Within DFT-HSE06, the (010) surface of Ti4In in Immm (7.8 Å film) is found to have a vacuum work function of 3.61 eV.